Computed values

At the DFT (PBE) level, a nanosheet of RhAsI (P3m1, #156) (2 layers) (remark: doubtful) shows a vacuum work function of 4.5 eV.

According to DFT (PBE), a (11-20)-oriented surface of TaNbC<sub>2</sub> (P-6m2, #187) (9.3 Å film) has a vacuum work function of 4.2 eV.

According to WC, a (001)-oriented surface of Fe<sub>2</sub>CoPt (Cmcm, #63) (6.1 Å film) has a vacuum work function of 4.7 eV.

At the DFT (PBEsol) level, a (0001)-oriented surface of D019 MgCd<sub>3</sub> (10.0 Å film) shows a vacuum work function of 4.1 eV.

According to PBE+D2, a slab cut parallel to the (10-10) plane of Ru (about 9 Å thick) has a vacuum work function of 4.8 eV.

According to r2SCAN+D3(BJ)+SOC, a slab cut parallel to the (100) plane of Na<sub>3</sub>Sn (about 10 Å thick, with Zr for the outermost Na) has a vacuum work function of 3.1 eV.

According to DFT (PBEsol), a slab cut parallel to the (0001) plane of Te (about 8 Å thick, with Se for the outermost Te) has a vacuum work function of 5.1 eV.

At the DFT (PBEsol) level, the (001) surface of rock-salt InN (Fm-3m) (9.3 Å film) shows a vacuum work function of 4.3 eV.

At the DFT (PBEsol) level, a (010)-oriented surface of HfPdSi (Pnma, #62) (3.9 Å film) shows a vacuum work function of 4.4 eV.

According to DFT (PBEsol), a (110)-oriented surface of fluorite-type LaH<sub>2</sub> (Fm-3m, #225) (5.9 Å film) has a vacuum work function of 1.9 eV.

At the DFT (PBE) level, a (100)-oriented surface of HfZrAl<sub>6</sub> (I4mm, #107) (6.0 Å film) shows a vacuum work function of 4.5 eV.

At the DFT (r2SCAN) level, a (001)-oriented surface of PdTe<sub>2</sub> (Pa-3, #205) (10.2 Å film) shows a vacuum work function of 4.7 eV.

According to DFT (r2SCAN), the (100) surface of TiWO4 (I-4m2) (5.8 Å film) has a vacuum work function of 4.5 eV.

At the PBE+D3(BJ) level, a sheet of HfSTe (P3m1) (1 layer) (remark: doubtful) shows a vacuum work function of 4.6 eV.

At the DFT (PBEsol) level, a (11-20)-oriented surface of TiP-type HfP (7.3 Å film) shows a vacuum work function of 4.1 eV.

According to optB88-vdW, a (11-20)-oriented surface of AgAl (R-3m, #166) (10.2 Å film) has a vacuum work function of 4.5 eV.